Formula, Space group, Case, Method, Remark, Voronoi spin population of the atom [electrons]
4H-carborundum, -, "defect pair of the carbon vacancy and substitutional oxygen on the carbon site (V_C–O_C), 4H polytype, charge -1, spin 1/2, on the hexagonal site of C and the quasi-cubic site of C, about Cs symmetry, nucleus: Si with 4 C at 1.88 to 1.92 Å, 4.15 Å from the atom with the most spin", PBEsol on HSE06 geometries, -, 0.007
diamond cubic Si, Fd-3m, "interstitial B, charge 0, spin 1/2, about Cs symmetry, nucleus: Si with 4 Si at 2.32 to 2.35 Å, 6.67 Å from the atom with the most spin", DD-PBE0 on HSE06 geometries, this charge is never the stable one, 0.020
low quartz (silicon(IV) oxide), -, "defect pair of an interstitial fluorine atom and substitutional phosphorus on the silicon site (F_i–P_Si), charge +1, spin 1/2, about C1 symmetry, nucleus: P with 4 O at 1.51 to 1.53 Å, part of the defect, 6.15 Å from the atom with the most spin", DD-PBE0 on HSE06 geometries, "HSE06, which gave the structure, may spread the hole too far", 0.000
monoclinic hafnium(IV) oxide, P21/c, "substitutional tungsten on the hafnium site (W_Hf), charge +1, spin 1/2, about C1 symmetry, nucleus: Hf with 7 O at 2.04 to 2.28 Å, 3.41 Å from the atom with the most spin", DD-PBE0 on HSE06 geometries, -, 0.006
beta-Si3N4, P63/m, "B on Si's site next to C on Si's site, charge +1, spin 1, about Cs symmetry, nucleus: Si with 4 N at 1.73 to 1.75 Å, 3.15 Å from the atom with the most spin, mean of 2 alike", PBEsol on HSE06 geometries, -, 0.003